crystal; symmetry; case; theory; remark; result
TaMoO4; I41md, #109; (110) surface plane, film thickness 9.7 Å; MS0; -; WF 5.16 eV
Ti6Bi2N; P-3m1, #164; neutral native Bi interstitial, supercell of 27 atoms; r2SCAN+D3(BJ); -; near-Fermi-level density of states (DOS, window half-width ≈ 0.4 eV) 0.762 states/eV per atom
BaAu2InBi; I-4m2, #119; (100) surface plane, film thickness 9.4 Å; HSE06; -; WF 3.69 eV
Ba2AuSb; P4/mmm; Ca substituting for Ba, 1 in 16; r2SCAN; -; near-Fermi-level density of states (DOS, window half-width ≈ 0.4 eV) 0.323 states/eV per atom
CdCN2; R-3m; Mo substituting for Cd, 1 in 8; PBEsol; -; substitution energy 1.64 eV
Rb4PtAs2; R-3m, #166; (11-20) surface plane, film thickness 11.6 Å; HSE06; doubtful: it includes the strain energy of another functional's geometry; surface energy σ 0.23 J/m²
V3B2; P4/mbm, #127; (101) surface plane, film thickness 9.2 Å; BEEF-vdW; -; WF 4.10 eV
Mg3Pb5S7Se; Cm, #8; neutral S monovacancy (site 4 of 7), 48-atom simulation cell, with respect to the elemental phases; HSE06; doubtful: it includes the strain energy of another functional's geometry; formation enthalpy 3.47 eV